With transition-state theory on r2SCAN+rVV10, we obtain for tricarbonyl(trimethylenemethane)ruthenium adsorbed on a full inhibitor layer of trimethoxy(propyl)silane (bound by Si(nPr)(OMe)3 + H* → SiC5H13O2* + CH4O; 2.0 per nm²) on amorphous TiO2 surface bearing 4.1 OH groups per nm² (in-plane cell area 1.46 nm²) (remark: not checked against measurements; one patch of a glass that a learned potential made; with estimated vibrations) a Arrhenius activation energy of molecular desorption (250 °C) of 0.55 eV, a log10 of the prefactor of molecular desorption in s⁻¹ (250 °C) of 17.6, a log10 of the rate constant of molecular desorption in s⁻¹ (150 °C) of 11.0 and a log10 of the rate constant of molecular desorption in s⁻¹ (250 °C) of 12.3.

Calculations on tris(acetylacetonato)ruthenium adsorbed on amorphous Ta2O5 surface bearing 4.7 OH groups per nm² (in-plane cell area 1.27 nm²) with transition-state theory on optB88-vdW//r2SCAN+rVV10 (remark: not checked against measurements; crowded by its periodic images; one patch of a glass that a learned potential made; the slab has a lower form) yield a Arrhenius activation energy of molecular desorption (250 °C) of 2.03 eV, a log10 of the rate constant of molecular desorption in s⁻¹ (150 °C) of -2.5, a log10 of the rate constant of molecular desorption in s⁻¹ (250 °C) of 2.1, a log10 of the rate constant of molecular desorption in s⁻¹ (350 °C) of 5.2 and a log10 of the rate constant of molecular desorption in s⁻¹ (450 °C) of 7.5.

Calculations on tetrakis(dimethylamido)titanium adsorbed on methylated amorphous SiO2 (a model of SiOCH), with 2.8 Si-CH3 and 1.4 OH per nm² (1.45 nm² cell) with transition-state theory on ωB97M-V//r2SCAN+rVV10 (remark: not checked against measurements; one patch of a glass that a learned potential made; the slab may have a lower form) yield a Arrhenius activation energy of molecular desorption (250 °C) of 0.85 eV, a log10 of the rate constant of molecular desorption in s⁻¹ (150 °C) of 9.2, a log10 of the rate constant of molecular desorption in s⁻¹ (250 °C) of 11.2 and a log10 of the rate constant of molecular desorption in s⁻¹ (350 °C) of 12.5.

Calculations on MoCl5 adsorbed on a full inhibitor layer of trimethoxy(propyl)silane (bound by Si(nPr)(OMe)3 → SiC5H13O2* + CH2O* + ½ H2; 2.0 per nm²), less one molecule per cell, on bare Mo(110) slab (in-plane cell area 1.54 nm²) with transition-state theory on optB88-vdW//r2SCAN+rVV10 (remark: not checked against measurements; its electronic state is in doubt; with estimated vibrations) yield a Arrhenius activation energy of molecular desorption (400 °C) of 6.56 eV, a log10 of the rate constant of molecular desorption in s⁻¹ (250 °C) of -45.2, a log10 of the rate constant of molecular desorption in s⁻¹ (400 °C) of -31.1 and a log10 of the rate constant of molecular desorption in s⁻¹ (550 °C) of -22.1.

Calculations on tricarbonyl(1,3-cyclohexadiene)ruthenium adsorbed on TiN (100), bare (in-plane cell area 1.16 nm²) with transition-state theory on r2SCAN+rVV10 (remark: not checked against measurements) yield a Arrhenius activation energy of molecular desorption (250 °C) of 1.56 eV, a log10 of the prefactor of molecular desorption in s⁻¹ (250 °C) of 20.3, a log10 of the rate constant of molecular desorption in s⁻¹ (150 °C) of 1.8, a log10 of the rate constant of molecular desorption in s⁻¹ (250 °C) of 5.3, a log10 of the rate constant of molecular desorption in s⁻¹ (350 °C) of 7.7 and a log10 of the rate constant of molecular desorption in s⁻¹ (450 °C) of 9.4.

Calculations on Mo(CO)6 adsorbed on a full inhibitor layer of CF3COOH (bound by CF3COOH → C2OF3* + O* + ½ H2; 3.4 per nm²), less one molecule per cell, on bare W(110) slab (in-plane cell area 1.48 nm²) with transition-state theory on r2SCAN+rVV10 (remark: not checked against measurements; the adsorbed precursor has a lower state, perhaps behind a barrier; with estimated vibrations) yield a Arrhenius activation energy of molecular desorption (250 °C) of 1.50 eV, a log10 of the prefactor of molecular desorption in s⁻¹ (250 °C) of 19.5, a log10 of the rate constant of molecular desorption in s⁻¹ (150 °C) of 1.6, a log10 of the rate constant of molecular desorption in s⁻¹ (250 °C) of 5.1 and a log10 of the rate constant of molecular desorption in s⁻¹ (350 °C) of 7.4.

With transition-state theory on optB88-vdW//r2SCAN+rVV10, we obtain for ethanethiol adsorbed on bare Ru(0001) (1.01 nm² cell) (remark: not checked against measurements) a Arrhenius activation energy of molecular desorption (250 °C) of 1.51 eV, a log10 of the rate constant of molecular desorption in s⁻¹ (150 °C) of -0.7, a log10 of the rate constant of molecular desorption in s⁻¹ (250 °C) of 2.8, a log10 of the rate constant of molecular desorption in s⁻¹ (350 °C) of 5.1 and a log10 of the rate constant of molecular desorption in s⁻¹ (450 °C) of 6.8.

Calculations on HfI4 adsorbed on a full inhibitor layer of acetic acid (bound by AcOH + OH* → C2H3O2* + H2O; 6.7 per nm²) on amorphous HfO2 surface bearing 6.7 OH groups per nm² (in-plane cell area 1.19 nm²) with transition-state theory on optB88-vdW//r2SCAN+rVV10 (remark: not checked against measurements; one patch of a glass that a learned potential made; with estimated vibrations) yield a Arrhenius activation energy of molecular desorption (250 °C) of 1.60 eV, a log10 of the rate constant of molecular desorption in s⁻¹ (150 °C) of 0.2, a log10 of the rate constant of molecular desorption in s⁻¹ (250 °C) of 3.8 and a log10 of the rate constant of molecular desorption in s⁻¹ (350 °C) of 6.3.

Calculations on bis(ethylcyclopentadienyl)ruthenium adsorbed on a full inhibitor layer of acetic acid (bound by AcOH + OH* → C2H3O2* + H2O; 3.4 per nm²), less one molecule per cell, on amorphous WO3 with 4.1 OH per nm² (a model of tungsten's native oxide) (1.46 nm² cell) with transition-state theory on HSE06-D3(BJ)//r2SCAN+rVV10 (remark: not checked against measurements; its electronic state is in doubt; one patch of a glass that a learned potential made; with estimated vibrations) yield a Arrhenius activation energy of molecular desorption (250 °C) of 0.98 eV, a log10 of the rate constant of molecular desorption in s⁻¹ (150 °C) of 6.6, a log10 of the rate constant of molecular desorption in s⁻¹ (250 °C) of 8.8 and a log10 of the rate constant of molecular desorption in s⁻¹ (350 °C) of 10.3.

Calculations on MoO2Cl2 adsorbed on a full inhibitor layer of acetylacetone (enol) (bound by Hacac → C5H7O2* + ½ H2; 2.7 per nm²), less one molecule per cell, on bare Cu(111) slab (in-plane cell area 1.48 nm²) with transition-state theory on optB88-vdW//r2SCAN+rVV10 (remark: not checked against measurements; with estimated vibrations) yield a Arrhenius activation energy of molecular desorption (400 °C) of 1.43 eV, a log10 of the rate constant of molecular desorption in s⁻¹ (250 °C) of 3.7, a log10 of the rate constant of molecular desorption in s⁻¹ (400 °C) of 6.7 and a log10 of the rate constant of molecular desorption in s⁻¹ (550 °C) of 8.7.

Calculations on HfCl4 adsorbed on a full inhibitor layer of dichlorodimethylsilane (bound by SiMe2Cl2 + H* → SiC2H6Cl* + HCl; 2.6 per nm²) on amorphous Si3N4 film surface with NH2 and NH site densities of 4.3 and 4.3 nm⁻², respectively (in-plane cell area 1.16 nm²) with transition-state theory on HSE06-D3(BJ)//r2SCAN+rVV10 (remark: not checked against measurements; one patch of a glass that a learned potential made; the slab has a lower form; with estimated vibrations) yield a Arrhenius activation energy of molecular desorption (250 °C) of 0.76 eV, a log10 of the rate constant of molecular desorption in s⁻¹ (150 °C) of 10.4 and a log10 of the rate constant of molecular desorption in s⁻¹ (250 °C) of 12.2.

With transition-state theory on rev-vdW-DF2//r2SCAN+rVV10, we obtain for bis(cyclopentadienyl)dihydridomolybdenum adsorbed on hydroxylated monoclinic ZrO2(-111), with 4.5 bridging OH per nm² (1.33 nm² cell) (remark: not checked against measurements; includes a rearrangement of the surface) a Arrhenius activation energy of molecular desorption (250 °C) of 0.74 eV, a log10 of the rate constant of molecular desorption in s⁻¹ (150 °C) of 8.5, a log10 of the rate constant of molecular desorption in s⁻¹ (250 °C) of 10.2, a log10 of the rate constant of molecular desorption in s⁻¹ (350 °C) of 11.3 and a log10 of the rate constant of molecular desorption in s⁻¹ (450 °C) of 12.1.

Calculations on trichloro(cyclopentadienyl)hafnium adsorbed on amorphous MoO3 with 4.1 OH per nm² (a model of molybdenum's native oxide) (1.46 nm² cell) with transition-state theory on optB88-vdW//r2SCAN+rVV10 (remark: not checked against measurements; one patch of a glass that a learned potential made) yield a Arrhenius activation energy of molecular desorption (250 °C) of 1.10 eV, a log10 of the rate constant of molecular desorption in s⁻¹ (150 °C) of 5.1, a log10 of the rate constant of molecular desorption in s⁻¹ (250 °C) of 7.6, a log10 of the rate constant of molecular desorption in s⁻¹ (350 °C) of 9.3 and a log10 of the rate constant of molecular desorption in s⁻¹ (450 °C) of 10.5.

Calculations on MoO2Cl2 adsorbed on a full inhibitor layer of pyridine (bound by pyridine → pyridine*; 0.9 per nm²) on amorphous Al2O3 surface bearing 7.2 OH groups per nm² (in-plane cell area 1.11 nm²) with transition-state theory on r2SCAN+rVV10 (remark: not checked against measurements; one patch of a glass that a learned potential made; the slab has a lower form; with estimated vibrations) yield a Arrhenius activation energy of molecular desorption (400 °C) of 1.63 eV, a log10 of the prefactor of molecular desorption in s⁻¹ (400 °C) of 17.3, a log10 of the rate constant of molecular desorption in s⁻¹ (250 °C) of 1.6, a log10 of the rate constant of molecular desorption in s⁻¹ (400 °C) of 5.1 and a log10 of the rate constant of molecular desorption in s⁻¹ (550 °C) of 7.3.